Computed values

hexagonal MoC (P-6m2, hexagonal), Ir impurity, rich limits set by the pure elements or spontaneous vacancies, ignoring other compounds; r²SCAN (remark: not checked against measurements); equilibrium activation energy for diffusion by the interstitial mechanism, relative to its most stable site (Mo-rich limit): 9.10 eV; equilibrium activation energy for diffusion by the interstitial mechanism, relative to its most stable site (C-rich limit): 9.53 eV
TaC (Fm-3m), dissolved Nb, rich limits set by the pure elements or spontaneous vacancies, ignoring other compounds; RPBE on r2SCAN geometries (remark: not checked against measurements); equilibrium activation energy for diffusion by the interstitial mechanism, relative to its most stable site (Ta-rich limit): 12.65 eV; equilibrium activation energy for diffusion by the interstitial mechanism, relative to its most stable site (C-rich limit): 13.07 eV